Calculated properties

At the rev-vdW-DF2 level, a 5-layer stack of BN in Ab Ca Bc Ab Ba stacking (site order: bottom to top, uppercase = anion) (remark: not checked against measurements) shows a valence band edge Ev relative to the vacuum above the top surface of -6.040 eV and a conduction band minimum relative to the top vacuum level of -2.021 eV.
According to r²SCAN+rVV10, a bilayer of WSSe (S-W-Se from the bottom) in AbA BaB stacking (site order: bottom to top, uppercase = anion) (remark: not checked against measurements) has a valence-band maximum (VBM) at Γ vs. vacuum above the slab of -4.537 eV, a layer-resolved VBM weight (layer 1, numbered bottom to top) of 83 %, a layer-resolved VBM weight (layer 2, numbered bottom to top) of 17 %, a CBM energy at the K point referenced to the top-surface vacuum level of -3.466 eV, a share of the CBM partial charge density in layer 1 from the bottom of 0.00 % and a share of the CBM partial charge density in layer 2 from the bottom of 100 %.
At the rev-vdW-DF2 with spin-orbit coupling level, a monolayer of HfS2 atop a polar Ga2S3 monolayer isostructural with α-In2Se3 (1×1 polar layer strained to the 1×1 HfS2 lattice, with its polarization and tetrahedrally coordinated side toward the overlayer) (remark: not checked against measurements) shows a VBM vs. upper vacuum level (at 0.31 of Γ→M) of -5.592 eV, a layer-resolved VBM weight (layer 1, numbered bottom to top) of 100 %, a layer-resolved VBM weight (layer 2, numbered bottom to top) of 0.00 %, a conduction band minimum at M relative to the top vacuum level of -5.364 eV, a share of the CBM partial charge density in layer 1 from the bottom of 1 % and a share of the CBM partial charge density in layer 2 from the bottom of 99 %.
According to rev-vdW-DF2 with spin-orbit coupling, a 5-layer stack of WS2 in AbA BcB CbC AcA CbC stacking (site order: bottom to top, uppercase = anion) (remark: not checked against measurements) has a valence-band maximum (VBM) at Γ vs. vacuum above the slab of -5.374 eV, a layer-resolved VBM weight (layer 1, numbered bottom to top) of 6 %, a layer-resolved VBM weight (layer 2, numbered bottom to top) of 29 %, a layer-resolved VBM weight (layer 3, numbered bottom to top) of 39 %, a layer-resolved VBM weight (layer 4, numbered bottom to top) of 22 % and a layer-resolved VBM weight (layer 5, numbered bottom to top) of 5 %.
According to r²SCAN+rVV10, the polar AbA BcB configuration of parallel bilayer MoS2 (compressive normal stress of 4 GPa across the layers, letters run bottom to top, capital letters denote anions) (remark: not checked against measurements) has a valence-band maximum (VBM) at Γ vs. vacuum above the slab of -5.484 eV, a layer-resolved VBM weight (layer 1, numbered bottom to top) of 46 %, a layer-resolved VBM weight (layer 2, numbered bottom to top) of 55 %, a CBM energy at the K point referenced to the top-surface vacuum level of -4.527 eV, a share of the CBM partial charge density in layer 1 from the bottom of 100 % and a share of the CBM partial charge density in layer 2 from the bottom of 0.00 %.
At the LDA level, an antiparallel bilayer of SnS2 on H-MoTe2 in AbA CbA stacking (stacking notation starts at the bottom, capitals mark anions, common in-plane lattice imposed on the layers) (remark: not checked against measurements) shows a valence band edge Ev relative to the vacuum above the top surface of -5.446 eV and a conduction band minimum relative to the top vacuum level of -5.169 eV.
According to r²SCAN+rVV10, bilayer H-MoTe2 with 3R-type AbA BcB stacking (compressive normal stress of 1 GPa across the layers, letters run bottom to top, capital letters denote anions) (remark: not checked against measurements) has a valence-band maximum (VBM) at Γ vs. vacuum above the slab of -5.005 eV, a layer-resolved VBM weight (layer 1, numbered bottom to top) of 47 %, a layer-resolved VBM weight (layer 2, numbered bottom to top) of 53 %, a CBM energy at the K point referenced to the top-surface vacuum level of -3.971 eV, a share of the CBM partial charge density in layer 1 from the bottom of 100 % and a share of the CBM partial charge density in layer 2 from the bottom of 0.00 %.
At the r²SCAN+rVV10 level, a Ga2Se3 monolayer in the α-In2Se3 structural family (+2% equibiaxial strain, relaxation seeded with a polar structure, top/bottom metal coordination 6/4) (remark: not checked against measurements; another form is lower than the polar one) shows a VBM vs. upper vacuum level (at 0.33 of Γ→M) of -6.510 eV and an E_CBM at Γ w.r.t. the vacuum above the top surface of -5.205 eV.